Simulation summary

Calculations on a W atom occupying an Ir lattice site in A15 IrV3 (1 in 8) with HSE06 (remark: doubtful: it includes the strain energy of another functional's geometry) yield a substitution energy of 2.44 eV.
With PET-OMat-S (machine-learned potential), we obtain for Co substituting for Nb in NbS (space group P3m1) (1 in 18) a substitution energy of 1.10 eV.
With optB88-vdW, we obtain for Pd substituting for Nb in WC-type NbN (space group P-6m2) (1 in 18) (remark: doubtful: it includes the strain energy of another functional's geometry) a substitution energy of 3.91 eV.
With PET-OMat-S (machine-learned potential), we obtain for a Sr atom occupying a Nb lattice site in D022 Pd3Nb (space group No. 139) (1 in 9) a substitution energy of 0.58 eV.
Calculations on a Bi atom occupying an As lattice site in gallium arsenide (space group No. 136) (1 in 16) with r2SCAN+SOC (remark: doubtful: it includes the strain energy of another functional's geometry) yield a substitution energy of 1.33 eV.
Calculations on a Sr atom occupying a Lu lattice site in fergusonite lutetium niobate (space group No. 15) (1 in 4) with MACE-MPA-0+D3(BJ) (machine-learned potential) yield a substitution energy of 3.77 eV.
With PET-OMat-S (machine-learned potential), we obtain for Nb substituting for Ta (12-fold site) in Ta3B2 (space group P4/mbm) (1 in 24) a substitution energy of 0.08 eV.
Calculations on a Rb atom occupying a Ba lattice site (6-fold site) in gurimite (barium orthovanadate) (1 in 6) with r²SCAN yield a substitution energy of 5.61 eV.
With LDA, we obtain for a Pb atom occupying a Si lattice site (site 2 of 2) in silicon diselenide (space group No. 14) (1 in 8) (remark: doubtful: it includes the strain energy of another functional's geometry) a substitution energy of 1.38 eV.
Calculations on a Sn atom occupying an In lattice site in InPt6Cr (space group No. 123) (1 in 4) with r²SCAN yield a substitution energy of 0.26 eV.
Calculations on a Cu atom occupying a Pd lattice site (site 1 of 5) in Pd14VMg (space group No. 123) (1 in 28) with PBEsol yield a substitution energy of 0.06 eV.
Calculations on a Pt atom occupying a Ta lattice site (site 2 of 2) in tantalum triselenide (space group No. 11) (1 in 8) with r2SCAN+rVV10 yield a substitution energy of 3.36 eV.